Calculated properties

crystal  symmetry  theory  result
Mg2ZnO3  P-6m2  DFT-r2SCAN  calculated lowest direct bandgap 2.979 eV
Hg₂O₇Ta₂ pyrochlore  -  MACE-MPA-0 (machine-learned potential)  VRH shear modulus G 67.32 GPa; Young's modulus (Voigt–Reuss–Hill average) 175.8 GPa; elastic stiffness constant C11 230.0 GPa; elastic stiffness constant C12 111.5 GPa; elastic stiffness constant C44 73.30 GPa; Poisson's ratio (Voigt–Reuss–Hill average) 0.306
SnSi3O8  C2  rigid-ion Morse (force field)  V/N 14.8 Å³/atom
monoclinic Cu₇InO₄  C2/m  DFT-PBEsol  ΔEf -0.42 eV atom⁻¹